We ran ωB97M-V/SMD//B3LYP-D4 on the BF2-OSi(OH)3 + H3O⁺ acid hydrolysis reaction in water (B-O cleavage, borosilicate glass cluster model) (3 added explicit waters, c(etchant) = 1 mol/L, along the associative path) (remark: this method missed its lab check; rough, as its top isn't a saddle; a lower path may exist; probably too high, as the hydronium must stay beside the bond) and found that its ΔG‡(25 °C, largest rise from reactants or any earlier minimum) is 45.6 kJ/mol, its log10 of the Eyring rate constant per bond (s⁻¹) at 25 °C and 1 M etchant is 4.8 and its log_10 of the per-bond second-order Eyring rate constant (M⁻¹ s⁻¹) at 25 °C in the dilute limit is 4.8.
We ran r2SCAN with semicore states on an O atom (bonded to 2 In and 1 Ga at 1.87 to 2.09 Å) in amorphous multicomponent oxide with In, Ga and Zn cations in a mole ratio of 2:3:1 (sample 1, generated by quenching, no defect introduced) (remark: such values missed their lab check; a learned potential made the glass) and found that its NQCC C_Q for ¹⁷O is 5.67 MHz.